Computed values

DFT (r2SCAN) gives monoclinic Pd₅Sn [#12] a lowest optical phonon at the zone centre (negative if imaginary) of 78.99 cm⁻¹. DFT-PBEsol gives rhombohedral LiIn₂NbO₆ [#146] a lowest optical phonon at the zone centre (negative if imaginary) of 113.1 cm⁻¹, a mean electronic relative permittivity of 4.756, a long-wavelength refractive index (mean over directions) of 2.181 and a birefringence (extraordinary less ordinary index) of -0.106.